Simulation summary

| formula | symmetry | theory | formation energy [eV/atom] |
|---|---|---|---|
| SrZnInGa₂ | Imm2 | r2SCAN | -0.4 |
| ZnGaAlS2O2 | C2 | SevenNet-0 (machine-learned potential) | -1.4 |
| Ga5AlAs6 | P31m | r2SCAN | -0.5 |
| AuIn₂AsTe₂ | I4̄m2 | HSE06 | -0.3 |